Calculated properties

When boron at the (112̄3)[11̄00] symmetric tilt grain boundary in hcp ruthenium (most stable site, one solute atom per 0.83 nm²) is calculated with DFT-r2SCAN, the shortest B-Ru distance from the solute is 2.14 Å, the Bader charge on the B solute atom is -0.17 e and the boron solute atomic volume from Voronoi analysis is 9.4 Å3.